Calculated properties

| Compound | Case | Method | Remark | Result |
|---|---|---|---|---|
| gaseous SnCl4(py) | name: tetrachloro(pyridine)tin | G0W0@ωB97X-D3(BJ)//ωB97X-D3(BJ) | not checked against measurements | binding energy of the occupied level numbered 14 from the HOMO, degenerate sets counted once 17.1 eV; binding energy of the occupied level numbered 15 from the HOMO, degenerate sets counted once 17.1 eV; binding energy of the occupied level numbered 16 from the HOMO, degenerate sets counted once 17.4 eV; binding energy of the occupied level numbered 17 from the HOMO, degenerate sets counted once 19.1 eV; binding energy of the occupied level numbered 18 from the HOMO, degenerate sets counted once 21.8 eV; binding energy of the occupied level numbered 19 from the HOMO, degenerate sets counted once 23.9 eV |
| gaseous AlMe2(OiPr) | name: isopropoxodimethylaluminium (DMAI) | G0W0@ωB97X-D3(BJ)//ωB97X-D3(BJ) | not checked against measurements | binding energy of the occupied level numbered 14 from the HOMO, degenerate sets counted once 21.9 eV; binding energy of the occupied level numbered 15 from the HOMO, degenerate sets counted once 22.4 eV; binding energy of the occupied level numbered 16 from the HOMO, degenerate sets counted once 24.3 eV; binding energy of the occupied level numbered 17 from the HOMO, degenerate sets counted once 30.1 eV |